Computed values

According to LDA, a neutral N vacancy (site 4 of 4) in Si2GeN4 (P21/m) (28-atom cell) has an avg. 1NN radial relaxation around the defect (+ outward, − inward) of -0.104 angstrom and a max. displacement of host atoms of 0.225 angstrom.

At the r2SCAN level, W_Mo^{0} in MoW2Nb2 (I4/mmm) (25-atom cell) shows an avg. 1NN radial relaxation around the defect (+ outward, − inward) of 0.006 angstrom and a max. displacement of host atoms of 0.006 angstrom.

At the PBEsol level, a neutral Ba vacancy in BaSn3 (P63/mmc) (24-atom cell) shows an avg. 1NN radial relaxation around the defect (+ outward, − inward) of -0.114 angstrom and a max. displacement of host atoms of 0.132 angstrom.

According to PBE, Ca_Cu^{0} in CuCaF4 (I4/mcm) (24-atom cell) has an avg. 1NN radial relaxation around the defect (+ outward, − inward) of 0.206 angstrom and a max. displacement of host atoms of 0.208 angstrom.

At the PBE level, V_Mo^{0} (site 2 of 2) in MoN (molybdenum mononitride) (P6_3/mmc) (under -1% of biaxial strain in the (0001) plane, 32-atom cell) shows an avg. 1NN radial relaxation around the defect (+ outward, − inward) of 0.000 angstrom and a max. displacement of host atoms of 0.092 angstrom.

According to PBE, V_As^{0} in zinc-blende aluminum arsenide (32-atom cell) has an avg. 1NN radial relaxation around the defect (+ outward, − inward) of -0.230 angstrom and a max. displacement of host atoms of 0.230 angstrom.

At the PBEsol level, Mg_Hg^{0} (next to 4 Te) in Mg4Hg2Se3Te3 (P3m1) (48-atom cell) shows an avg. 1NN radial relaxation around the defect (+ outward, − inward) of -0.031 angstrom and a max. displacement of host atoms of 0.041 angstrom.

According to PBEsol, V_Si^{0} (site 1 of 2) in NiPdSi2 (Pmn2_1) (32-atom cell) has an avg. 1NN radial relaxation around the defect (+ outward, − inward) of -0.013 angstrom and a max. displacement of host atoms of 0.168 angstrom.

At the PBE level, V_Si^{0} in Mn2LaSi2 (I4/mmm) (25-atom cell) shows an avg. 1NN radial relaxation around the defect (+ outward, − inward) of 0.015 angstrom and a max. displacement of host atoms of 0.254 angstrom.

At the PBE+D3(BJ) level, a neutral Ta vacancy in TaWS2Se2 (P-6m2) (24-atom cell) shows an avg. 1NN radial relaxation around the defect (+ outward, − inward) of -0.013 angstrom and a max. displacement of host atoms of 0.074 angstrom.

According to r2SCAN+D3(BJ), Se_Pt^{0} in PtZrSe3Te (P3m1) (24-atom cell) has an avg. 1NN radial relaxation around the defect (+ outward, − inward) of 0.150 angstrom and a max. displacement of host atoms of 0.199 angstrom.

At the PBE level, V_Ta^{0} (site 1 of 2) in TiTa3C4 (Pmmm) (32-atom cell) shows an avg. 1NN radial relaxation around the defect (+ outward, − inward) of 0.046 angstrom and a max. displacement of host atoms of 0.057 angstrom.

At the PBE level, a neutral Hf vacancy in HfPtSi (Pnma) (24-atom cell) shows an avg. 1NN radial relaxation around the defect (+ outward, − inward) of -0.029 angstrom and a max. displacement of host atoms of 0.126 angstrom.

At the PBE level, Nb_Al^{0} in L21 AlFe2Nb (32-atom cell) shows an avg. 1NN radial relaxation around the defect (+ outward, − inward) of -0.020 angstrom and a max. displacement of host atoms of 0.057 angstrom.

According to r2SCAN, Al_Sc^{0} (site 1 of 2) in ordered Sc0.5Al0.5N (C2/m) (24-atom cell) has an avg. 1NN radial relaxation around the defect (+ outward, − inward) of -0.069 angstrom and a max. displacement of host atoms of 0.085 angstrom.

At the PBEsol level, V_Ni^{0} (next to 4 Co and 8 Ni) in Ni6CoFe (P4/mmm) (32-atom cell) shows an avg. 1NN radial relaxation around the defect (+ outward, − inward) of -0.028 angstrom and a max. displacement of host atoms of 0.040 angstrom.

At the PBE+D3(BJ) level, Hf_Zr^{0} in ZrHf2Se6 (P-3m1) (36-atom cell) shows an avg. 1NN radial relaxation around the defect (+ outward, − inward) of -0.012 angstrom and a max. displacement of host atoms of 0.013 angstrom.

At the PBEsol level, V_C^{0} in Hf5C2N3 (C2/m) (30-atom cell) shows an avg. 1NN radial relaxation around the defect (+ outward, − inward) of 0.091 angstrom and a max. displacement of host atoms of 0.101 angstrom.

According to PBE, V_N^{0} in Hf4C3N (Pm-3m) (32-atom cell) has an avg. 1NN radial relaxation around the defect (+ outward, − inward) of 0.081 angstrom and a max. displacement of host atoms of 0.081 angstrom.

At the PBE level, Al_Ga^{0} (site 2 of 2) in ordered In0.5GaAl0.5O3 (Cm) (30-atom cell) shows an avg. 1NN radial relaxation around the defect (+ outward, − inward) of -0.072 angstrom and a max. displacement of host atoms of 0.083 angstrom.

At the PBEsol level, V_Hf^{0} (site 2 of 4) in ordered Hf0.8Zr0.2N (Cm) (30-atom cell) shows an avg. 1NN radial relaxation around the defect (+ outward, − inward) of 0.248 angstrom and a max. displacement of host atoms of 0.269 angstrom.

According to PBE, V_Al^{0} (site 5 of 8) in ordered AlP0.375As0.625 (Cm) (32-atom cell) has an avg. 1NN radial relaxation around the defect (+ outward, − inward) of 0.045 angstrom and a max. displacement of host atoms of 0.209 angstrom.

According to r2SCAN, a neutral Ga vacancy in In3GaPSb3 (Amm2) (32-atom cell) has an avg. 1NN radial relaxation around the defect (+ outward, − inward) of -0.335 angstrom and a max. displacement of host atoms of 0.430 angstrom.

At the r2SCAN+rVV10 level, V_Ti^{0} in TiMnSe3 (P1) (30-atom cell) shows an avg. 1NN radial relaxation around the defect (+ outward, − inward) of 0.046 angstrom and a max. displacement of host atoms of 0.564 angstrom.

According to PBEsol, a neutral O vacancy (site 3 of 4) in KLiTa2O6 (Pmm2) (30-atom cell) has an avg. 1NN radial relaxation around the defect (+ outward, − inward) of 0.155 angstrom and a max. displacement of host atoms of 0.374 angstrom.

At the PBE level, Cu_Sn^{0} in stannite-type CZTSe (32-atom cell) shows an avg. 1NN radial relaxation around the defect (+ outward, − inward) of -0.191 angstrom and a max. displacement of host atoms of 0.195 angstrom.

According to PBE, V_Cl^{0} in ordered NaCl0.5Br0.5 (R-3m) (28-atom cell) has an avg. 1NN radial relaxation around the defect (+ outward, − inward) of 0.025 angstrom and a max. displacement of host atoms of 0.029 angstrom.

At the PBE level, Ti_Si^{0} in TiSiO4 (titanium orthosilicate) (Cmmm) (under -2% of biaxial strain in the (001) plane (on the ordered crystal's own axes), 24-atom cell) shows an avg. 1NN radial relaxation around the defect (+ outward, − inward) of 0.122 angstrom and a max. displacement of host atoms of 0.195 angstrom.

According to PBE, v_O^{0} (next to 1 Nb and 2 V) in NbVO4 (Pmma) (24-atom cell) has an avg. 1NN radial relaxation around the defect (+ outward, − inward) of 0.013 angstrom and a max. displacement of host atoms of 0.152 angstrom.

According to PBE+D3(BJ), V_Te^{0} (site 2 of 3) in ordered GaTe0.375Se0.375S0.25 (Pm) (32-atom cell) has an avg. 1NN radial relaxation around the defect (+ outward, − inward) of -0.108 angstrom and a max. displacement of host atoms of 0.689 angstrom.

According to rev-vdW-DF2, V_Se^{0} (site 2 of 3) in WNbSSe3 (P3m1) (24-atom cell) has an avg. 1NN radial relaxation around the defect (+ outward, − inward) of -0.050 angstrom and a max. displacement of host atoms of 0.062 angstrom.

According to PBEsol, V_Sb^{0} (site 5 of 6) in Al5GaSb6 (Pm) (24-atom cell) has an avg. 1NN radial relaxation around the defect (+ outward, − inward) of -0.243 angstrom and a max. displacement of host atoms of 0.776 angstrom.